Mg$_{2}$Hg$_{2}$SSe$_{3}$ (space group P3m1, #156) / HSE06 / volume 27.0 Å³ per atom